Simulation summary

At the PBEsol on HSE06 geometries level, Pt on Si's site next to interstitial C in diamond cubic Si (space group Fd-3m) (charge +1, spin 1/2, about Cs symmetry, nucleus: C with 3 Si at 1.81 to 1.84 Å, part of the defect and with the most spin) shows an isotropic ¹³C hyperfine coupling constant of 34.8 MHz, an anisotropic ¹³C HFC A_aniso (A∥ = A_iso + 2A_aniso) of 36.0 MHz and an atomic spin population (Voronoi partitioning) of 0.417 electrons.

According to r2SCAN on HSE06 geometries, a substitutional chlorine atom in diamond (carbon) (charge -1, spin 1, about C2v symmetry, nucleus: C with 4 C at 1.53 to 1.56 Å, 2.56 Å from the atom with the most spin, mean of 4 alike) (remark: in a test radical the isotropic part was over 25% off the all-electron value) has an isotropic ¹³C hyperfine coupling constant of 9.28 MHz and an anisotropic ¹³C HFC A_aniso (A∥ = A_iso + 2A_aniso) of 0.70 MHz.

According to HSE, the nitrogen-vacancy pair (N_C–V_Si) in 4H-silicon carbide (4H polytype, charge 0, spin 3/2, on the hexagonal site of C and the quasi-cubic site of Si, about Cs symmetry, nucleus: C with 4 Si at 1.88 to 1.90 Å, 2.92 Å from the atom with the most spin, mean of 3 alike) (remark: a state with opposed spins is lower; not HSE06's ground state) has an isotropic ¹³C hyperfine coupling constant of 7.05 MHz, an anisotropic ¹³C HFC A_aniso (A∥ = A_iso + 2A_aniso) of 1.64 MHz, an atomic spin population (Voronoi partitioning) of 0.044 electrons, a spin-up minus spin-down s occupation in the atom's PAW sphere of 0.004 electrons and a p-projected spin magnetization within the atom's PAW sphere of 0.025 electrons.

At the DD-PBE0 on HSE06 geometries level, the carbon-germanium pair (C_Si–Ge_Si) in α-quartz silicon dioxide (charge -1, spin 1/2, about C1 symmetry, nucleus: C with 4 O at 1.32 to 1.42 Å, part of the defect, 2.9 Å from the atom with the most spin) (remark: this charge is never the stable one) shows an isotropic ¹³C hyperfine coupling constant of -8.96 MHz, an anisotropic ¹³C HFC A_aniso (A∥ = A_iso + 2A_aniso) of 1.39 MHz and an atomic spin population (Voronoi partitioning) of 0.002 electrons.